First-principles data

| compound | symmetry | case | theory | remark | result |
|---|---|---|---|---|---|
| near-interface Ga vacancy, HfO2 on (0001) GaN | - | 6.1 Å into GaN from interface 1, Ga-polarity (0001) face of GaN touching HfO2, 4 bonds to N | HSE06 | one site in one model; a metastable level; a broken-symmetry spin state; this method missed its lab check | defect transition level above the valence band of GaN for charge +1 → 0, without lattice relaxation after the transition 1.12 eV; reorganisation energy released in charge state 0 after vertical charge transition from +1 0.41 eV; defect transition level above the valence band of GaN for charge 0 → +1, without lattice relaxation after the transition 0.18 eV; reorganisation energy released in charge state +1 after vertical charge transition from 0 0.52 eV; ΔQ = (Σ mi ΔR_i²)^½ between charge states +1 and 0 2.0 amu^½ Å |
| hexagonal indium nitride | - | K_i center | HSE06 + a hydrogenic model with r²SCAN's band mass | an unsure finite-size correction; a lower state may be missing; this method missed its lab check | ε(+1/0) − Ev 0.68 eV; donor ionization energy (+1/0) 0.00 eV |
| triniobium aluminide | Pm-3n | freestanding (110) thin film (t = 1.01 nm), 11-atomic-layer slab, both surfaces Nb-terminated, unrelaxed spacing of 0.92 Å to the subsurface Al layer, T = 300 K, transport along [1-10] | RPBE on rescaled r²SCAN geometries | not checked against measurements; functionals differ widely on its moments | ballistic conductance per unit width 8.35 G₀/nm; Sharvin conductance per unit area 0.635 ×10¹⁵ S/m²; ballistic conductance per area normalized to the bulk value 0.642; conductivity relative to bulk at the same constant relaxation time 0.500 |
| amorphous Si2N2O with 1.7 NH2, 3.4 OH and 3.4 NH per nm² | - | etch step (*O)SiF3 + HCl(g) → *OH + SiClF3(g) (HCl breaking the last Si-O back bond; once the site has reacted with 2 HF; the site also has a dative bond to *NH2), at the Si that starts bonded to F at 1.64, F at 1.64, F at 1.67, N at 1.75 and O at 1.77 Å, whose 1.77 Å bond breaks, 1.18 nm² cell | RPBE//r²SCAN+rVV10 | not checked against measurements; its edge-sharing tetrahedra may be unusually reactive; one patch of a glass that a learned potential made; one site of one small amorphous model; the by-product is still bonded; the reference surface relaxed to a lower form; the surface is metastable, as it has a lower form | adsorbed product complex energy with respect to the isolated reactants 0.60 eV |
| the reaction Rh(CH2CHCH2)(CO)2* + H* → Rh(CO)2* + CH3CHCH2* on Rh(111) | - | - | harmonic transition-state theory on optB88-vdW//rev-vdW-DF2 | the same calculation in rev-vdW-DF2 missed its lab check on barriers; a ligand is bound by another atom than usual; DFT didn't follow the whole path | log10 of the backward rate constant in site⁻¹ s⁻¹ at 300 °C and unit coverages 5.0 |
| diamond cubic Si | Fd-3m | Ga on Si's site next to Pt on Si's site, charge 0, spin 1/2, about Cs symmetry, nucleus: Si with 4 Si at 2.35 to 2.36 Å, 5.88 Å from the atom with the most spin, mean of 2 alike | PBEsol on HSE06 geometries | - | spin density integrated over the atom's Voronoi cell 0.028 electrons |
| monoclinic zirconia | P21/c | (F_i + La_Zr) complex, charge -2, atom: F with 3 Zr at 2.25 to 2.81 Å, 8 O at 2.38 to 2.87 Å and 1 La at 2.48 Å, part of the defect | HSE06 ΔSCF on r²SCAN geometries | such values missed their lab check, which had only other elements | F 1s core-level binding energy shift relative to substitutional F on the O site in charge state +1 -1.95 eV |
| titanium carbide | Fm-3m | bound N–vacancy pair, with the vacancy on the Ti site,, N coordinated to 5 Ti, host C in off-lattice positions, vacancy formation energy included, N referenced to N2 gas and removed Ti to elemental Ti | r2SCAN | not checked against measurements | E_sol (no ZPE) 4.21 eV; heat of solution with zero-point correction 4.23 eV |
| N vacancy plus F close to the interface between Si3N4 and a polar face of GaN | - | Si3N4/GaN interface #1 (Ga-polar, (0001)), 5.1 Å on the amorphous Si3N4 side | HSE06 | one site in one model; includes a wider rearrangement of the stack; not checked against measurements | energy released on binding a free F atom, with the defect in charge state +1 both before and after 1.83 eV; energy released on binding a free F atom, with the defect in charge state 0 both before and after 1.96 eV; F binding energy relative to the gas-phase atom (positive when bound, EF midway between the VBM and CBM of GaN) 4.10 eV; binding energy relative to an isolated F atom with the Fermi level at the conduction band minimum of GaN (positive = bound) 1.85 eV |
| reaction Ru(EtCp)2* + O* → Ru(EtCp)* + cyclo[C(CH2CH3)(O)CHCHCHCH]* on Ru(0001) precovered with 7.5 O per nm² | - | simulation cell of 1.59 nm² in the surface plane | harmonic transition-state theory on optB88-vdW//rev-vdW-DF2 | the same calculation in rev-vdW-DF2 missed its lab check on clean surfaces' barriers; the path may rise further; only an estimate, as no saddle converged; may be too fast, as any rise to the separated fragments isn't counted | lg(kf/s⁻¹) at 200 °C, site-normalised, unit coverages -1.9; lg(kf/s⁻¹) at 300 °C, site-normalised, unit coverages 0.6; lg(kf/s⁻¹) at 400 °C, site-normalised, unit coverages 2.4 |
| initially bare amorphous HfO2, with O replaced by 2 F at 7.5 per nm² | - | recoil ejection of HfF from the surface, outward normal recoil of the entire HfF group, E = 15.19 eV (1 Hf-O + 5 Hf-F bonds to the substrate, Hf depth 2.21 Å from the topmost atom), 1.19 nm² lateral cell, 0 K, 1 trajectory, ejected fragment = kicked atoms + ligands carried along − any that split off | r²SCAN molecular dynamics | may be off, as the trajectory didn't conserve energy well; a learned potential made the glass | height of the departing fragment above its starting position at 142.19 fs 3.51 Å; height of the departing fragment above its starting position at 166.19 fs 4.01 Å; height of the departing fragment above its starting position at 190.19 fs 4.53 Å; height of the departing fragment above its starting position at 214.19 fs 5.04 Å; height of the departing fragment above its starting position at 241.14 fs 5.53 Å |
| V_O plus 2 N replacing 2 neighboring O, near the a-La2O3/a-SiO2 heterointerface | - | 0.5 Å deep in a-La2O3, measured from interface 1 | r2SCAN | one site in one model; involves a charge at which the stack's own anions bond to each other; the same calculation in HSE06 missed its lab check | Fermi level above the amorphous La2O3 VBM at which charge states +2 and 0 have equal formation energy 0.60 eV |
| the gas-phase abstraction Al(CH3CH(CH3)O)(CH3)2 + NH2 → Al(CH3CH(CH3)O)(CH2)(CH3) + NH3 | - | - | r²SCAN-D4//ωB97X-D3(BJ) | the same calculation in ωB97M-V missed its lab check on activation energies; the saddle lies below the separated products | activation enthalpy ΔH‡ at 298 K for the doublet pathway from isolated reactants -50.7 kJ mol⁻¹ |
| carbon | Fd-3m | Li_C center, charge +1, spin 1, about C3v symmetry, nucleus: C with 4 C at 1.54 to 1.57 Å, 4.45 Å from the atom with the most spin, mean of 3 alike | r²SCAN on HSE06 geometries | may be spin-contaminated | spin density integrated over the atom's Voronoi cell -0.025 electrons |
| clean TiN(100) | - | surface Ti atom (bonded to 5 N, and to Cl of the adsorbate; 0.1 Å below the adsorbate-free surface's top heavy atom; one of 3 alike) beside intact adsorbed SiMeCl3, surface concentration Γ = 0.86 nm⁻² | r²SCAN on r²SCAN+rVV10 geometries | at best metastable, as a reacted form is lower | net Bader charge of the titanium atom in the ground state 1.83 e; Q_Bader of Ti (final state, incl. core-hole charge) 1.45 e |
| Si vacancy with added H near the interface of pseudomorphic Si0.75Ge0.25 on Si(001) | - | distance from interface 1 into the Si0.75Ge0.25: 3.4 Å | HSE06 | one site in one model; not checked against measurements | energy released on binding a free H atom, with the defect in charge state +1 both before and after 3.08 eV; energy released on binding a free H atom, with the defect in charge state -2 both before and after 2.09 eV; H binding energy relative to the gas-phase atom (positive when bound, EF midway between the VBM and CBM of Si0.75Ge0.25) 2.87 eV; binding energy relative to an isolated H atom with the Fermi level at the conduction band minimum of Si0.75Ge0.25 (positive = bound) 2.41 eV |
| V2N | P-31m | Pt on V's site | r2SCAN | - | QTAIM atomic charge q(Pt) -0.75 e; Pt magnetic moment 0 μ_B; relaxation volume ΔV_rel 4.9 Å3; closest Pt-N contact 2.10 Å; closest Pt-V contact 2.62 Å |
| free-standing (001) slab of polar orthorhombic (Pca21) ZrO2 with 6 cation layers | - | polar axis along c, 1×2 supercell, positive face with 2 added OH⁻ and negative face with 2 added H⁺, 1 substitutional Ta on Zr and 1 substitutional N on O per 53 Å² cell, dopants in the outermost cation plane on the positive side | r²SCAN+rVV10 | not checked against measurements; includes a lasting rearrangement of the host | shortest d(Ta–N) 2.13 Å; avg. bond-vector change (far from dopants) 0.02 Å |
| hydroxylated anatase TiO2(001), with 4.7 terminal OH per nm² | - | surface Ti atom (bonded to 5 O, and to N of the adsorbate; 1.6 Å below the adsorbate-free surface's top heavy atom) beside intact adsorbed trisilylamine, coverage 0.78 per nm² | r²SCAN+rVV10 | the real surface's full reconstruction is left out | shortest Ti–O bond length 1.78 Å; largest bond length d(Ti–O) 2.04 Å; Ti–N bond length to the adsorbate 2.26 Å |
| Si3N4/Si(001) | - | N atom (bonded to 3 Si at 1.74 to 1.78 Å; 4.3 Å from the defect's centre; 4.5 Å into the amorphous Si3N4 from the interface) at an N vacancy (charge +1; 1.6 Å into the amorphous Si3N4 from the interface) in a stack | PBEsol ΔSCF on HSE06 geometries | atoms' shifts narrowly missed their lab check; one small model of the interface | EB(N 1s, with defect) − EB(N 1s, same atom without defect) 0.22 eV; N 1s ΔBE, initial-state part (with defect minus without, same atom) 0.31 eV; ΔEB^final(N 1s), screening term only, vs. the same atom without the defect -0.09 eV |
| non-crystalline Ga-Zn oxide of metal composition Ga:Zn = 1:1 | - | O atom (bonded to 3 Ga; 2.49 Å from the defect) at an O vacancy with one H 2.4 Å away (charge -1; as H on metal; the missing O was bonded to 1 Ga and 2 Zn; the metals nearest to the vacant site are Ga at 1.4 Å, Zn at 1.6 Å, Zn at 1.7 Å, Ga at 3.3 Å and Ga at 3.4 Å) | HSE06 on r²SCAN geometries | such values missed their lab check; a learned potential made the glass; metals trap two of the electrons | NQCC C_Q for ¹⁷O 5.67 MHz |
| gaseous CH2=CHCN | - | name: acrylonitrile | G0W0@ωB97X-D3(BJ)//ωB97X-D3(BJ) | not checked against measurements | negative of the energy of occupied level 8 relative to vacuum, counted from the highest, degenerate levels grouped 21.6 eV; negative of the energy of occupied level 9 relative to vacuum, counted from the highest, degenerate levels grouped 26.1 eV; negative of the energy of occupied level 10 relative to vacuum, counted from the highest, degenerate levels grouped 28.6 eV |
| ordered Hf0.5Zr0.5O2 | P21 | Pd_i center, ordered phase of the alloy | DD-RSH-CAM | - | distance between Pd and its nearest neighbor O in the +4 charge state 1.93 Å; distance between Pd and its nearest neighbor O in the +2 charge state 1.94 Å; distance between Pd and its nearest neighbor O in the +1 charge state 2.05 Å; distance between Pd and its nearest neighbor O in the 0 charge state 2.15 Å; distance between Pd and its nearest neighbor Zr in the -3 charge state 2.38 Å; distance between Pd and its nearest neighbor Zr in the -4 charge state 2.35 Å |
| GaAlSb2 | P-4m2 | Co on Al's site, an ordered alloy, with the pure elements as reservoirs | r²SCAN+rVV10 with HSE06 band edges | not checked against measurements | formation energy with the Fermi level at midgap 1.50 eV; thermodynamically stable charge state at EF = E_VBM + Eg/2 -1 e |